Simulation summary

reaction ScCp2Cl(g) + 2 SiH4(g) → ScSi(s) + 2 CpH(g) + SiH3Cl(g) + 3/2 H2(g) / rev-vdW-DF2 (remark: this method missed its lab check, putting depositions too far uphill) / reaction energy from total electronic energies 1.65 eV / reaction Gibbs energy at 200 °C with all gaseous species at partial pressures of 1 bar 0.74 eV / reaction Gibbs energy at 300 °C with all gaseous species at partial pressures of 1 bar 0.54 eV / reaction Gibbs energy at 400 °C with all gaseous species at partial pressures of 1 bar 0.34 eV
reaction Pt(acac)2(g) + 2 BH3(g) → Pt(s) + 2 BH2OC(CH3)(CHC(CH3)(O))(g) + H2(g), acac: acetylacetonate / CCSD(T) with measured sublimation enthalpies / enthalpy of reaction at 298 K -5.11 eV
Si-terminated (021) surface of C49-TiSi2 containing one Pd-on-Ti point defect at a depth of 4.2 Å, axes a < c < b / RPBE on rescaled rev-vdW-DF2 geometries (remark: the same calculation in rev-vdW-DF2 missed its lab check on pure metals; the real surface would probably be partly covered by its own adatoms) / formation energy of substitutional Pd on the Ti site (referenced to the elemental solids) 2.42 eV / segregation energy relative to the equivalent site 4.5 Å below the surface (negative if this site is favored) 0.11 eV
α-cristobalite SiO2(101) with 4.9 single silanols per nm², band of the bend of SH bonded to Mo (one mode per cell) at the reacting site after the step O-MoOCl3* + H2S → O-MoOCl2(SH)* + HCl (earlier: MoOCl4 binds at O-H and loses Cl as HCl), 1.6 nm² cell / rev-vdW-DF2 (remark: not checked against measurements; the product may have lower forms; less sure, as it couples to atoms that were held) / IR intensity per cell with the field normal to the surface 1.5 km/mol
Si–Ge oxidation by H2SO5(aq) in SiGe modeled as the Si(GeH3)2(OH)-GeH3 cluster, 3 further explicit waters, etchant at 1 mol/L, its parts already together, multistep oxidation / PBE0-D3(BJ)/SMD//B3LYP-D4 (remark: this method missed its lab check; in ωB97M-V/SMD it lies below a neighboring minimum, so is no barrier from that side) / Gibbs free energy of the first transition state (Si-O bond formation and 2 H transfers) relative to the separated reactants at 25 °C 67.9 kJ mol⁻¹
the reaction Cu(acac)2(g) + 3 Al(C2H5)3(g) → CuAl(s) + 2 Al(C2H5)2(acac)(g) + 5 C2H4(g) + 5/2 H2(g), acac: acetylacetonate / optB88-vdW//rev-vdW-DF2 (remark: this method missed its lab check, putting depositions too far uphill) / reaction energy from total electronic energies -1.30 eV / reaction Gibbs energy at 200 °C with all gaseous species at partial pressures of 1 bar -5.07 eV / reaction Gibbs energy at 300 °C with all gaseous species at partial pressures of 1 bar -5.72 eV / reaction Gibbs energy at 400 °C with all gaseous species at partial pressures of 1 bar -6.37 eV
GaSb (space group F-43m), vacant Ga site at the Sb-core 90° Shockley partial dislocation, Burgers vector 1/6⟨112⟩, line along ⟨110⟩, glide plane (111), core structure: glide set, with the double-period reconstruction, one defect per 17.3 Å of line / HSE06 on r2SCAN geometries (remark: the same calculation in r2SCAN missed its lab check in Si; includes the potential of a charged line, which depends on the cell; an electronic state is unsure) / segregation energy to the dislocation for charge state -3, sign chosen so that positive means attraction 1.62 eV
O vacancy with added N near the interface of orthorhombic Hf0.5Zr0.5O2(100) on amorphous SiO2, 0.3 Å into the orthorhombic Hf0.5Zr0.5O2 from interface 1 / r2SCAN (remark: one site in one model; a metastable level in HSE06; the passivant doesn't stay bonded at the defect; includes a wider rearrangement of the stack; its depth differs with its charge; the same calculation in HSE06 missed its lab check) / E_t − E_V (+5/+4, o-Hf0.5Zr0.5O2) 1.23 eV